First-principles data

According to HSE06-D3//r²SCAN+rVV10, TaCl5 adsorbed on amorphous SiO2 with 4.1 OH per nm² (coverage 0.69 per nm², intact) (remark: the same calculation in r2SCAN+rVV10 missed its lab check; one small patch, and a learned potential made the glass; the surface is metastable, as it has a lower form) has an E_slab+ads − E_slab − E_ads,free of -1.23 eV. According to HSE06 on r²SCAN geometries, an O vacancy holding two H (charge +1; as two H on metals; the missing O was bonded to 2 In, 1 Ga and 1 Zn; nearest metals In at 2.1 Å, Zn at 2.2 Å, Ga at 2.3 Å, In at 2.7 Å and Zn at 3.1 Å) in amorphous InGaZnO4 (remark: not checked against measurements; a learned potential made the glass; the structure isn't a minimum in HSE06; this form is never the stable one in HSE06) has a square root of the second central moment of the full EPR spectrum due to In, Ga and H hyperfine interactions of 25.8 mT, an overall ESR hyperfine broadening from In, Ga and H nuclei (standard deviation σ, single dominant nucleus excluded) of 18.8 mT and a spin-density participation ratio normalised to a cell of about 170 atoms of 0.033.